Relaxed structures from a DFT study of C on Si's site near the interface of SiO2 on 4H-SiC(11-20)

They can include metastable forms and reference structures, such as a clean host or a free molecule. Learned potentials proposed many of the starting structures, and made any amorphous part.

A periodic cell (C81H4O57Si105, charge +1, net moment 1 μB), relaxed in r2SCAN:
247
Lattice="10.6618 0 0 0 10.0772 0 0.455 0.5969 26.1351" pbc="T T T"
C 2.837 2.078 0.55
C 8.119 2.116 0.51
Si 2.81 0.152 0.591
C 6.422 9.522 0.625
Si 8.125 0.214 0.71
Si 1.023 2.624 0.696
Si 4.579 5.195 0.719
C 4.553 7.08 0.658
C 10.043 7.218 0.74
Si 6.345 7.626 0.663
C 1.085 9.513 0.737
Si 6.343 2.725 0.758
C 0.936 4.525 0.752
C 6.344 4.597 0.808
Si 9.924 5.348 0.772
Si 1.166 7.667 0.888
Si 9.029 2.73 2.12
Si 0.128 0.171 2.209
Si 5.45 0.152 2.159
C 5.468 2.04 2.25
C 0.13 2.055 2.217
Si 3.701 2.668 2.163
C 3.687 4.552 2.235
C 7.269 7.108 2.224
Si 3.718 7.715 2.243
Si 9.044 7.771 2.231
C 3.674 9.619 2.182
C 9.017 9.658 2.227
C 9.031 4.62 2.262
Si 1.912 5.158 2.269
Si 7.252 5.224 2.3
C 1.981 7.032 2.369
Si 2.803 0.169 3.736
C 2.798 2.061 3.727
C 8.139 2.09 3.714
C 6.357 9.617 3.726
Si 8.13 0.197 3.754
Si 1.016 2.679 3.764
Si 6.355 2.684 3.774
C 1.018 4.561 3.807
C 6.351 4.574 3.811
Si 4.577 5.2 3.775
Si 9.912 5.214 3.798
C 4.61 7.101 3.774
C 9.915 7.115 3.784
Si 1.036 7.72 3.819
Si 6.378 7.733 3.763
C 1.029 9.611 3.756
Si 0.135 0.17 5.3
Si 5.465 0.169 5.282
C 0.132 2.061 5.31
C 5.466 2.062 5.313
Si 3.686 2.685 5.281
Si 9.02 2.696 5.284
C 3.688 4.575 5.317
C 9.02 4.582 5.331
Si 1.913 5.204 5.329
Si 7.243 5.211 5.331
C 1.921 7.1 5.348
C 7.252 7.106 5.314
Si 3.699 7.726 5.305
Si 9.024 7.735 5.316
C 3.689 9.615 5.289
C 9.015 9.627 5.301
Si 2.8 0.17 6.832
Si 8.129 0.175 6.84
C 2.797 2.064 6.831
C 8.129 2.069 6.84
Si 6.351 2.69 6.85
C 4.584 7.103 6.846
Si 6.359 7.73 6.845
C 1.021 9.619 6.85
C 6.352 9.618 6.835
Si 1.019 2.689 6.85
C 1.023 4.577 6.871
C 6.354 4.578 6.87
Si 4.578 5.209 6.851
Si 9.91 5.213 6.86
C 9.913 7.109 6.859
Si 1.028 7.73 6.867
C 5.46 2.066 8.398
C 10.789 2.069 8.404
Si 3.681 2.689 8.37
Si 9.015 2.694 8.386
C 3.69 4.578 8.396
C 9.021 4.581 8.402
Si 1.914 5.211 8.402
Si 7.246 5.214 8.397
C 1.918 7.107 8.405
C 7.249 7.107 8.39
Si 3.694 7.728 8.378
Si 9.024 7.733 8.392
C 3.685 9.617 8.381
C 9.014 9.622 8.388
Si 5.462 10.247 8.378
Si 10.792 10.252 8.389
C 2.786 2.063 9.908
C 8.121 2.069 9.941
Si 1.011 2.696 9.946
Si 6.348 2.694 9.933
C 6.359 4.58 9.947
Si 4.583 5.21 9.929
Si 9.915 5.214 9.931
C 4.59 7.102 9.911
C 9.92 7.109 9.934
Si 1.031 7.734 9.936
Si 6.365 7.73 9.923
C 1.013 9.627 9.939
C 6.347 9.62 9.927
Si 2.791 10.246 9.918
Si 8.125 10.25 9.925
C 1.028 4.582 9.951
Si 3.666 2.69 11.431
Si 3.702 7.718 11.438
C 5.444 2.069 11.49
C 10.771 2.086 11.522
Si 9.001 2.7 11.479
C 3.695 4.57 11.475
C 9.033 4.583 11.477
Si 1.925 5.218 11.484
Si 7.258 5.214 11.475
C 1.927 7.111 11.472
C 7.279 7.108 11.463
Si 9.051 7.739 11.474
C 3.678 9.609 11.467
C 9.007 9.628 11.469
Si 5.445 10.251 11.461
Si 10.782 10.263 11.482
C 2.738 2.043 12.921
C 4.649 7.046 12.919
C 8.082 2.052 13.047
Si 6.334 2.701 13.018
C 6.375 4.574 13.046
Si 4.597 5.169 13.016
Si 9.944 5.237 12.996
C 9.948 7.121 13.028
Si 6.389 7.738 12.978
Si 1.07 7.753 13.021
C 0.997 9.629 13.024
C 6.31 9.63 12.999
Si 2.762 10.241 12.994
Si 8.091 10.23 13.007
Si 1.011 2.737 13.066
C 1.08 4.63 13.064
Si 3.542 2.62 14.44
Si 3.864 7.684 14.42
Si 8.984 2.737 14.51
C 9.033 4.619 14.517
Si 7.285 5.306 14.535
C 2.081 7.226 14.54
C 7.254 7.168 14.547
C 3.71 9.545 14.506
C 8.99 9.568 14.491
Si 10.704 10.226 14.534
C 5.352 2.033 14.605
C 10.738 2.049 14.605
C 3.726 4.505 14.613
Si 1.989 5.341 14.61
Si 9.019 7.713 14.557
Si 5.472 10.211 14.586
H 8.503 9.951 15.396
H 2.893 2.082 15.651
O 5.528 2.685 15.849
O 0.966 5.086 15.84
O 4.748 7.273 15.763
O 3.059 9.494 15.814
O 6.423 5 15.899
Si 10.019 5.336 15.949
O 9.7 6.944 15.884
O 0.566 9.476 15.888
O 6.197 9.483 15.856
O 0.404 2.459 15.99
Si 4.973 4.29 16.023
Si 6.282 7.837 16.026
Si 1.78 8.407 15.986
O 8.529 2.336 16.058
Si 9.789 2.826 17.006
O 9.637 4.447 17.254
O 1.659 7.566 17.342
O 4.327 4.495 17.466
O 6.859 7.565 17.513
O 9.959 2.143 18.424
Si 4.542 4.1 19.023
Si 1.667 7.683 18.959
Si 7.022 8.251 18.998
O 8.464 9.012 19.065
O 3.239 7.961 19.25
O 5.68 9.169 19.196
O 4.053 2.59 19.264
O 6.115 4.205 19.348
O 0.514 8.764 19.322
O 1.367 6.321 19.797
Si 4.239 9.02 19.94
O 3.334 10.343 19.877
Si 9.575 2.157 20.002
O 3.654 5.051 19.957
Si 9.781 9.204 20.027
O 8.026 2.564 20.145
O 7.045 7.191 20.206
Si 3.218 1.774 20.373
O 1.679 2.312 20.396
O 9.847 0.663 20.495
Si 6.984 3.689 20.623
Si 2.377 5.54 20.813
O 10.395 3.226 20.926
O 7.753 4.946 21.257
C 1.029 3.061 21.364
O 9.652 8.372 21.394
O 1.6 4.314 21.55
O 4.511 8.562 21.46
Si 7.1 6.373 21.604
O 5.97 3.155 21.736
O 3.741 1.883 21.877
O 2.949 6.486 22.005
O 5.585 6.258 22.174
Si 4.328 7.259 22.398
O 1.065 2.392 22.601
Si 5.075 2.233 22.688
O 8.016 7.014 22.772
Si 8.944 8.334 22.838
O 5.881 0.894 23.023
O 7.989 9.587 23.145
Si 7.19 0.66 23.941
O 8.074 2.025 23.93
O 4.353 7.794 23.918
O 4.648 2.987 24.037
Si 0.897 3.179 24.039
O 10.053 3.769 23.986
O 10.106 8.248 23.971
O 2.277 4.036 24.277
O 7.604 4.559 24.424
Si 8.669 3.306 24.721
Si 3.67 3.688 25.095
Si 3.95 8.32 25.376
Si 10.294 8.963 25.401
O 6.474 10.476 25.401
O 0.811 2.462 25.516
O 4.315 5.12 25.538
Si 7.774 5.792 25.494
O 7.46 7.419 25.474
O 0.964 9.941 25.517
O 3.869 9.962 25.46
O 9.149 10.107 25.526
H 6.028 2.877 25.737
O 9.386 5.638 25.669
O 2.46 7.725 25.714
H 1.913 5.535 26.02

A periodic cell (C81H4O57Si105), relaxed in HSE06:
247
Lattice="10.6618 0 0 0 10.0772 0 0.455 0.5969 26.1351" pbc="T T T"
C 8.124 2.11 0.53
Si 2.808 0.139 0.608
C 2.842 2.068 0.561
C 6.424 9.515 0.633
Si 8.126 0.205 0.73
Si 1.031 2.618 0.709
Si 4.585 5.186 0.74
C 4.556 7.07 0.665
Si 6.349 7.615 0.678
C 1.081 9.504 0.743
Si 6.348 2.719 0.776
C 0.943 4.518 0.768
C 6.348 4.589 0.833
Si 9.932 5.34 0.797
C 10.048 7.21 0.752
Si 1.171 7.662 0.904
Si 9.033 2.721 2.137
Si 5.455 0.141 2.17
Si 0.134 0.162 2.219
C 0.133 2.046 2.224
Si 3.705 2.657 2.175
C 3.692 4.542 2.248
C 7.275 7.1 2.235
Si 9.05 7.763 2.244
C 3.678 9.61 2.19
C 9.023 9.65 2.239
C 5.471 2.029 2.26
C 9.037 4.612 2.277
Si 1.918 5.149 2.285
Si 7.26 5.217 2.321
Si 3.723 7.706 2.252
C 1.988 7.022 2.38
Si 2.806 0.16 3.743
C 2.801 2.052 3.731
C 8.143 2.082 3.72
C 6.362 9.61 3.731
Si 8.133 0.189 3.764
Si 1.02 2.671 3.773
Si 6.358 2.675 3.784
C 1.023 4.552 3.815
C 6.356 4.565 3.821
Si 4.583 5.192 3.786
Si 9.918 5.206 3.812
C 4.616 7.093 3.777
C 9.921 7.108 3.79
Si 1.041 7.712 3.827
Si 6.384 7.726 3.773
C 1.033 9.603 3.761
Si 0.138 0.163 5.304
Si 5.469 0.162 5.286
C 0.135 2.053 5.311
C 5.469 2.054 5.315
Si 3.69 2.677 5.286
Si 9.023 2.688 5.291
C 3.693 4.567 5.319
C 9.025 4.575 5.335
Si 1.919 5.196 5.337
Si 7.249 5.203 5.341
C 7.259 7.099 5.316
Si 3.704 7.718 5.309
Si 9.029 7.728 5.321
C 3.693 9.608 5.289
C 9.019 9.62 5.303
C 1.927 7.092 5.35
Si 2.803 0.164 6.832
Si 8.132 0.169 6.841
C 2.8 2.058 6.828
C 8.132 2.063 6.838
C 4.59 7.097 6.842
Si 6.364 7.724 6.846
C 1.025 9.612 6.847
C 6.356 9.612 6.832
Si 1.022 2.682 6.854
Si 6.354 2.683 6.854
C 1.027 4.57 6.869
C 6.358 4.572 6.87
Si 4.584 5.202 6.855
Si 9.915 5.206 6.864
C 9.919 7.102 6.857
Si 1.033 7.723 6.869
C 5.463 2.061 8.392
C 10.792 2.063 8.399
Si 3.685 2.683 8.371
Si 9.017 2.688 8.387
C 3.694 4.572 8.391
C 9.025 4.576 8.395
Si 1.919 5.204 8.402
Si 7.25 5.207 8.4
C 1.923 7.101 8.399
C 7.254 7.101 8.384
Si 3.699 7.722 8.375
Si 9.028 7.728 8.39
C 3.688 9.611 8.373
C 9.018 9.617 8.38
Si 5.464 10.244 8.375
Si 10.794 10.247 8.386
C 2.791 2.058 9.899
C 8.123 2.066 9.93
Si 1.016 2.688 9.945
Si 6.348 2.687 9.936
C 1.032 4.576 9.941
C 6.363 4.577 9.938
Si 4.588 5.203 9.927
Si 9.919 5.208 9.926
C 4.594 7.097 9.899
C 9.925 7.104 9.923
Si 1.034 7.729 9.93
Si 6.369 7.727 9.917
C 1.015 9.621 9.928
C 6.349 9.617 9.915
Si 2.794 10.242 9.912
Si 8.125 10.248 9.917
Si 3.672 2.681 11.43
C 7.282 7.107 11.448
Si 3.706 7.714 11.426
Si 5.445 10.253 11.448
C 5.45 2.069 11.477
C 10.774 2.081 11.506
Si 9.005 2.693 11.474
C 3.698 4.564 11.463
C 9.035 4.58 11.461
Si 1.93 5.211 11.476
Si 7.259 5.21 11.471
C 1.93 7.105 11.458
Si 9.052 7.737 11.461
C 3.68 9.604 11.45
C 9.007 9.625 11.453
Si 10.782 10.26 11.47
C 2.735 2.037 12.905
C 4.653 7.039 12.897
C 8.093 2.054 13.021
Si 6.336 2.692 13.033
C 1.08 4.623 13.047
C 6.381 4.577 13.027
Si 4.6 5.162 13.007
Si 9.946 5.231 12.977
C 9.951 7.116 13.006
Si 1.072 7.747 13.007
Si 6.385 7.744 12.959
C 0.997 9.623 13.004
C 6.306 9.634 12.98
Si 2.763 10.235 12.981
Si 8.085 10.234 12.987
Si 1.017 2.726 13.054
Si 3.57 2.6 14.424
Si 3.857 7.692 14.388
C 5.357 2.05 14.546
Si 8.99 2.733 14.485
C 9.03 4.618 14.493
Si 7.277 5.313 14.514
C 2.078 7.212 14.519
C 7.255 7.177 14.523
Si 9.017 7.714 14.528
C 3.708 9.532 14.478
C 8.989 9.568 14.465
Si 10.702 10.224 14.51
C 10.741 2.049 14.594
C 3.725 4.501 14.592
Si 1.996 5.333 14.588
Si 5.435 10.236 14.557
H 8.496 9.947 15.367
H 2.895 2.08 15.629
O 4.748 7.289 15.731
O 5.507 2.695 15.837
O 0.963 5.083 15.813
O 3.051 9.481 15.786
O 6.189 9.502 15.818
O 6.415 5.031 15.876
Si 10.021 5.339 15.911
O 9.696 6.943 15.854
O 0.56 9.462 15.857
O 8.539 2.341 16.039
O 0.404 2.459 15.965
Si 4.989 4.268 15.994
Si 6.271 7.862 15.987
Si 1.782 8.403 15.952
Si 9.797 2.842 16.972
O 9.642 4.459 17.224
O 1.656 7.583 17.326
O 4.35 4.511 17.447
O 6.845 7.609 17.487
O 9.97 2.184 18.406
Si 1.657 7.696 18.935
Si 4.542 4.114 18.993
Si 7.009 8.269 18.973
O 8.45 9.026 19.069
O 5.67 9.181 19.203
O 4.042 2.611 19.254
O 3.22 7.988 19.251
O 0.496 8.762 19.311
O 6.106 4.203 19.36
O 1.369 6.334 19.78
O 3.654 5.067 19.929
Si 4.226 9.037 19.937
O 3.337 10.366 19.878
Si 9.59 2.187 19.977
Si 9.774 9.224 20.014
O 8.046 2.599 20.143
O 7.035 7.202 20.177
Si 3.229 1.794 20.37
O 1.69 2.322 20.418
O 9.85 0.688 20.457
Si 6.99 3.706 20.623
Si 2.382 5.554 20.787
O 10.414 3.236 20.922
O 7.744 4.975 21.247
C 1.041 3.082 21.364
O 9.66 8.426 21.402
O 1.61 4.331 21.53
O 4.487 8.585 21.461
Si 7.096 6.405 21.58
O 6.009 3.161 21.759
O 3.775 1.899 21.865
O 2.953 6.493 21.985
O 5.588 6.299 22.164
Si 4.318 7.278 22.392
O 1.076 2.432 22.604
Si 5.094 2.248 22.697
O 8.017 7.047 22.74
Si 8.948 8.359 22.839
O 5.893 0.912 23.054
O 7.992 9.603 23.167
O 4.329 7.796 23.918
Si 7.199 0.671 23.971
O 8.088 2.027 23.966
O 4.643 2.996 24.04
O 10.058 3.768 24.013
O 10.101 8.257 23.979
Si 0.905 3.192 24.053
O 2.282 4.045 24.299
O 7.616 4.555 24.455
Si 8.68 3.307 24.757
Si 3.675 3.684 25.113
Si 3.946 8.311 25.386
Si 10.296 8.96 25.416
O 6.486 10.476 25.425
O 0.826 2.463 25.521
Si 7.782 5.781 25.528
O 7.464 7.402 25.493
O 0.961 9.933 25.539
O 3.87 9.95 25.477
O 9.148 10.097 25.547
O 4.324 5.109 25.56
H 6.032 2.884 25.748
O 9.392 5.624 25.697
O 2.46 7.719 25.729
H 1.918 5.53 26.037

A periodic cell (C81H4O57Si105, charge -1, net moment 1 μB), relaxed in HSE06:
247
Lattice="10.6618 0 0 0 10.0772 0 0.455 0.5969 26.1351" pbc="T T T"
C 8.122 2.109 0.531
Si 2.805 0.135 0.617
C 2.841 2.066 0.564
C 6.422 9.516 0.63
Si 8.125 0.201 0.736
Si 1.031 2.618 0.72
Si 4.583 5.184 0.748
C 4.553 7.066 0.667
Si 6.344 7.617 0.687
C 1.079 9.502 0.74
Si 6.345 2.716 0.785
C 0.942 4.517 0.771
C 6.347 4.586 0.839
Si 9.93 5.34 0.805
C 10.046 7.21 0.754
Si 1.17 7.66 0.913
Si 9.033 2.719 2.143
Si 5.453 0.129 2.172
Si 0.137 0.16 2.221
C 0.132 2.044 2.227
Si 3.703 2.655 2.183
C 7.274 7.098 2.235
C 3.676 9.607 2.191
C 9.022 9.65 2.241
C 5.469 2.024 2.263
C 3.69 4.54 2.251
C 9.036 4.609 2.28
Si 1.916 5.148 2.292
Si 7.26 5.217 2.328
Si 3.727 7.708 2.26
Si 9.046 7.763 2.252
C 1.986 7.021 2.385
Si 2.802 0.159 3.743
C 2.799 2.05 3.734
C 8.142 2.08 3.72
C 6.359 9.609 3.73
Si 8.127 0.188 3.775
Si 1.019 2.667 3.779
Si 6.357 2.673 3.789
C 1.021 4.55 3.818
C 6.355 4.564 3.823
Si 4.583 5.192 3.792
Si 9.917 5.206 3.817
C 4.613 7.09 3.782
C 9.916 7.104 3.79
Si 1.034 7.715 3.839
Si 6.378 7.729 3.772
C 1.032 9.602 3.757
Si 0.137 0.147 5.306
Si 5.475 0.162 5.289
C 0.133 2.046 5.314
C 5.468 2.054 5.317
Si 3.69 2.675 5.29
Si 9.021 2.685 5.294
C 3.693 4.564 5.321
C 9.023 4.573 5.337
Si 1.92 5.197 5.34
Si 7.247 5.204 5.345
C 7.255 7.1 5.317
Si 3.701 7.718 5.313
Si 9.031 7.731 5.324
C 3.692 9.608 5.291
C 9.018 9.617 5.304
C 1.927 7.089 5.352
Si 2.799 0.163 6.839
Si 8.126 0.168 6.835
C 2.798 2.057 6.829
C 8.129 2.062 6.84
C 4.586 7.095 6.842
C 1.025 9.612 6.848
C 6.355 9.611 6.831
Si 1.021 2.679 6.855
Si 6.353 2.68 6.855
C 1.027 4.568 6.87
C 6.357 4.57 6.873
Si 4.583 5.203 6.855
Si 9.915 5.206 6.865
C 9.914 7.099 6.86
Si 1.026 7.727 6.863
Si 6.358 7.727 6.851
C 5.461 2.056 8.393
C 10.79 2.062 8.4
Si 3.683 2.68 8.371
Si 9.017 2.686 8.385
C 3.693 4.57 8.392
C 9.026 4.573 8.396
Si 1.918 5.205 8.401
Si 7.251 5.208 8.4
C 1.921 7.1 8.398
C 7.253 7.099 8.384
Si 3.701 7.725 8.374
Si 9.026 7.728 8.389
C 3.687 9.61 8.376
C 9.017 9.617 8.383
Si 5.462 10.232 8.373
Si 10.798 10.246 8.387
C 2.789 2.056 9.902
C 8.122 2.064 9.93
Si 1.015 2.687 9.942
Si 6.346 2.685 9.933
C 1.03 4.574 9.943
C 6.364 4.575 9.939
Si 4.588 5.203 9.924
Si 9.918 5.209 9.922
C 4.591 7.094 9.901
C 9.923 7.103 9.923
Si 1.033 7.73 9.927
Si 6.364 7.73 9.907
C 1.014 9.62 9.929
C 6.349 9.617 9.918
Si 2.791 10.239 9.905
Si 8.125 10.246 9.916
Si 3.671 2.68 11.427
C 7.28 7.106 11.446
Si 3.703 7.714 11.422
Si 5.445 10.253 11.447
C 5.448 2.068 11.478
C 10.772 2.079 11.507
Si 9.003 2.691 11.47
C 3.698 4.562 11.462
C 9.035 4.579 11.461
Si 1.93 5.211 11.473
Si 7.259 5.21 11.466
C 1.929 7.103 11.457
Si 9.05 7.739 11.457
C 3.679 9.604 11.454
C 9.006 9.624 11.456
Si 10.78 10.255 11.465
C 2.733 2.036 12.906
C 4.653 7.039 12.895
C 8.091 2.052 13.022
Si 6.334 2.691 13.029
C 1.079 4.622 13.047
C 6.38 4.576 13.028
Si 4.599 5.163 13.001
Si 9.945 5.231 12.972
C 9.95 7.114 13.006
Si 1.071 7.747 12.999
Si 6.387 7.744 12.953
C 0.997 9.623 13.004
C 6.306 9.632 12.982
Si 2.764 10.233 12.98
Si 8.085 10.23 12.983
Si 1.015 2.724 13.051
Si 3.568 2.599 14.42
Si 3.857 7.692 14.382
C 5.355 2.049 14.544
Si 8.988 2.732 14.48
C 9.029 4.617 14.492
Si 7.276 5.313 14.51
C 2.078 7.212 14.517
C 7.254 7.176 14.522
Si 9.017 7.714 14.523
C 3.707 9.532 14.48
C 8.99 9.568 14.468
Si 10.702 10.222 14.506
C 10.738 2.047 14.595
C 3.725 4.501 14.59
Si 1.995 5.333 14.581
Si 5.435 10.234 14.551
H 8.498 9.947 15.37
H 2.896 2.087 15.629
O 4.747 7.288 15.731
O 5.508 2.695 15.837
O 0.963 5.085 15.811
O 3.054 9.478 15.792
O 6.186 9.503 15.819
O 6.415 5.032 15.877
Si 10.021 5.34 15.904
O 9.694 6.943 15.854
Si 1.783 8.403 15.944
O 0.562 9.464 15.859
O 8.536 2.345 16.039
O 0.402 2.457 15.968
Si 4.989 4.267 15.987
Si 6.271 7.863 15.979
Si 9.794 2.846 16.967
O 9.643 4.462 17.223
O 1.656 7.584 17.324
O 4.351 4.507 17.445
O 6.843 7.612 17.485
O 9.959 2.19 18.406
Si 1.657 7.696 18.929
Si 4.544 4.115 18.99
Si 7.008 8.267 18.968
O 8.449 9.027 19.073
O 5.67 9.181 19.206
O 4.044 2.614 19.265
O 3.22 7.987 19.251
O 0.496 8.762 19.312
O 6.109 4.203 19.358
O 1.369 6.334 19.776
O 3.658 5.073 19.925
Si 4.225 9.037 19.936
O 3.335 10.367 19.867
Si 9.588 2.189 19.978
Si 9.775 9.225 20.015
O 8.043 2.597 20.157
O 7.035 7.197 20.17
Si 3.23 1.791 20.374
O 1.691 2.317 20.423
O 9.853 0.69 20.454
Si 6.984 3.707 20.627
Si 2.384 5.556 20.783
O 10.415 3.237 20.922
O 7.737 4.976 21.252
C 1.042 3.082 21.368
O 9.666 8.428 21.404
O 1.614 4.331 21.524
O 4.48 8.591 21.462
Si 7.093 6.409 21.579
O 5.99 3.166 21.753
O 3.776 1.878 21.869
O 2.952 6.497 21.98
O 5.584 6.308 22.161
Si 4.314 7.285 22.397
O 1.075 2.438 22.607
Si 5.092 2.245 22.702
O 8.016 7.055 22.732
Si 8.951 8.364 22.842
O 5.906 0.918 23.048
O 7.998 9.612 23.156
O 4.321 7.799 23.92
Si 7.211 0.678 23.973
O 8.095 2.036 23.959
O 4.637 2.994 24.04
O 10.059 3.773 24.014
O 10.1 8.257 23.981
Si 0.905 3.197 24.062
O 2.286 4.045 24.297
O 7.618 4.56 24.456
Si 8.682 3.312 24.768
Si 3.674 3.681 25.124
Si 3.943 8.31 25.397
Si 10.293 8.959 25.424
O 6.492 10.481 25.419
O 0.826 2.466 25.525
Si 7.78 5.781 25.54
O 7.46 7.4 25.495
O 0.958 9.932 25.534
O 3.869 9.949 25.479
O 9.143 10.097 25.544
O 4.327 5.106 25.56
O 9.39 5.622 25.701
O 2.456 7.718 25.73
H 6.032 2.89 25.75
H 1.918 5.53 26.042
